Simulation summary

formula	system	method	remark	result
clean amorphous Al<sub>2</sub>O<sub>3</sub>	surface Al atom (bonded to 4 O, and to Cl of the adsorbate; 1.0 Å below the adsorbate-free surface's top heavy atom) beside reacted AlMe2Cl (split into C2H6Al (on Al and O) and Cl (on Al)), adsorption density 0.90 nm⁻²	r2SCAN on r2SCAN+rVV10 geometries	one small patch, and a learned potential made the glass; other products may be lower	ground-state QTAIM charge of Al 2.48 e; Bader charge on core-ionised Al, counting the hole's positive charge 2.86 e
gas-phase ion-pair formation e⁻ + C3H6 → allyl⁺ + H⁻ + e⁻	parent molecule: propene, allyl: allyl radical	PBE0-D3(BJ)//ωB97X-D3(BJ)	not checked against measurements	thermodynamic threshold (T = 0 K) 11.13 eV
the aqueous reaction H2O2 + SiH(GeH3)2(SiH3) → H2O + SiH(GeH3)(SiH3)(OGeH3)	undissociated molecules at 1 mol/L in pure water, no explicit solvent	DLPNO-CCSD(T)/CBS//B3LYP-D4 plus ωB97M-V/SMD solvation	checked against only a few measurements	Gibbs free energy change for the reaction at 25 °C -412.1 kJ mol⁻¹
C<sub>2</sub>H<sub>6</sub>* on Si-terminated NbSi<sub>2</sub>(10-12)	-	r2SCAN+rVV10//rev-vdW-DF2	the same calculation in rev-vdW-DF2 missed its lab check	adsorption energy E<sub>ads</sub> (negative = bound) -0.23 eV; formation energy with CH<sub>4</sub>(g) and H<sub>2</sub>(g) as reference states 0.58 eV
clean Ge(001)-2×1 terminated by a monolayer of Si	reaction Ge2H6(g) → GeH3* + GeH3* (dissociative adsorption; the two halves go to facing atoms of two dimer rows) at whichever two nearby dimer atoms give the lowest path (bare Si and bare Si), 2.56 nm² surface cell	RPBE//r2SCAN+rVV10	not checked against measurements	ΔE<sub>ads</sub> before reaction (negative if bound) 0.12 eV; ΔE<sub>rxn</sub> from the separated reactants to the product, at the most favourable site found -1.72 eV
CH<sub>3</sub>CH<sub>2</sub>CH<sub>2</sub>* -> CH<sub>3</sub>CH<sub>2</sub>CH* + H* on δ-Ni<sub>2</sub>Si(100) with Ni termination, in the b < a < c setting	-	rev-vdW-DF2	this method missed its lab check	reaction barrier measured from the adsorbed reactant 0.63 eV
dissociation of Al(acac)Cl<sub>2</sub>* into Al(acac)Cl* and Cl* on Al/Co-terminated CoAl(110)	acac: acetylacetonate	harmonic transition-state theory on rev-vdW-DF2	this method missed its lab check on barriers; the saddle has no imaginary mode on a rigid slab	log10(k<sub>1</sub>/s⁻¹), forward step, T = 200 °C 9.1; log10(k<sub>1</sub>/s⁻¹), forward step, T = 300 °C 9.7; log10(k<sub>1</sub>/s⁻¹), forward step, T = 400 °C 10.0; log10 of the reactive sticking coefficient at 300 °C 0.0
amorphous Ta<sub>2</sub>O<sub>5</sub> surface with an OH density of 4.7 nm⁻²	reaction MoCl5 → MoCl4* + Cl* (with one of the surface's O pulled off it and onto the Mo in the product's settled form), 1.27 nm² periodic slab, gas held at 10 Pa	transition-state theory on HSE06-D3(BJ)//r2SCAN+rVV10	r2SCAN+rVV10 missed its lab check on sticking probabilities; a higher saddle may lie on the way; an upper limit; includes a surface proton's move; no saddle was found; one patch of a glass that a learned potential made; other bonds change too; the slab has a lower form	log₁₀ of the net reaction rate per surface site (s⁻¹) at 150 °C, side reactions ignored 4.2; log₁₀ of the net reaction rate per surface site (s⁻¹) at 250 °C, side reactions ignored 4.1; log₁₀ of the net reaction rate per surface site (s⁻¹) at 350 °C, side reactions ignored 4.1; log₁₀ of the net reaction rate per surface site (s⁻¹) at 450 °C, side reactions ignored 4.1
amorphous In-Zn-O with In:Zn = 1:5	O atom (bonded to 1 In and 3 Zn; 3.90 Å from the defect) at an O vacancy (charge +2; the missing O was bonded to 4 Zn; nearest metals Zn at 1.9 Å, Zn at 2.3 Å, Zn at 2.3 Å, Zn at 2.6 Å and Zn at 3.1 Å)	r2SCAN	such values missed their lab check; a learned potential made the glass; the sign means little, as η is near 1	nuclear quadrupole coupling constant C_Q of ¹⁷O -1.94 MHz; EFG asymmetry parameter η 0.98
the gas-phase dissociative electron attachment e⁻ + Zr(O)H → ZrH⁻ + O	-	CCSD(T)//ωB97X-D3(BJ)	not checked against measurements; some of this molecule's thresholds have a large triples correction	thermodynamic threshold (T = 0 K) 7.23 eV
TiN(001)/a-Al<sub>2</sub>O<sub>3</sub>/TiN(001) stack with 5.2 extra O atoms per nm²	Ti atom (bonded to 1 O at 1.90 Å and 6 N at 2.10 to 2.35 Å; bonded to the added O; 4.3 Å into the electrode from the electrode's outer plane) at interstitial O (3.2 Å into the electrode from the electrode's outer plane) in a stack	PBEsol ΔSCF on r2SCAN geometries	atoms' shifts narrowly missed their lab check; one small model of the interface; the stack has a lower, rebuilt form	E<sub>B</sub>(Ti 2p, with defect) − E<sub>B</sub>(Ti 2p, same atom without defect) 0.28 eV; initial-state term of ΔE<sub>B</sub>(Ti 2p) relative to the same atom in the defect-free model 0.27 eV; core-hole screening contribution to the Ti 2p shift with respect to the same atom in the absence of the defect 0.01 eV
H_O in the TiN(001)–m-HfO<sub>2</sub>(010)–TiN(001) capacitor stack with 3.7 surplus O per nm²	3-fold Hf-coordinated site in m-HfO<sub>2</sub>, 10.0 Å from the electrode's outermost plane at interface 1, 9.4×10¹³ cm⁻²	r2SCAN	one site in one model; includes a wider rearrangement of the stack; not checked against measurements	E<sub>form</sub> (E<sub>F</sub> = electrode Fermi level, μ referenced to molecular H<sub>2</sub> and O<sub>2</sub>) 4.73 eV
the gas-phase reaction SbH2(nPr) → SbH3 + propene	-	ωB97M-V//PBE0-D3(BJ)	not checked against measurements	molar enthalpy of reaction, Δ_rH_m, at 298 K 89.8 kJ mol⁻¹; Δ<sub>r</sub>G (298 K, 1 bar) 44 kJ mol⁻¹; Δ<sub>r</sub>G (500 K, 1 bar) 13 kJ mol⁻¹; Δ<sub>r</sub>G (700 K, 1 bar) -18 kJ mol⁻¹
aqueous cleavage of the Sn-O bond of Sn(OH)3-OSn(OH)2CH3 (a cluster model of a tin-oxo resist) by H2O2 (keeping its O-O bond)	3 extra explicit H2O, [etchant] = 1 M, incoming ligand coordinates to the metal first	B3LYP-D4/C-PCM	this method missed its lab check; rough, as its top isn't a saddle; the metal has fewer neighbors than in many solids, so may react far more easily than its film; the metal may hold too few waters; ωB97M-V's barriers on metals are below measured ones; forms with a further bridge, which can be much lower, were left out	ΔG at 25 °C from the lower to the upper of the two points defining the ωB97M-V barrier 32.8 kJ mol⁻¹
the gas-phase reaction SiMe3(StBu) → SiMe3 + StBu	-	a collision-limit estimate on r2SCAN-D4//PBE0-D3(BJ)	not checked against measurements	common logarithm of an upper bound on the high-pressure-limit rate constant in s⁻¹ at 200 °C -19.6; common logarithm of an upper bound on the high-pressure-limit rate constant in s⁻¹ at 300 °C -12.8; common logarithm of an upper bound on the high-pressure-limit rate constant in s⁻¹ at 400 °C -8.0
gaseous SOF	name: fluorooxosulfur	ωB97M-V without VV10//ωB97X-D3(BJ)	-	μ 1.75 D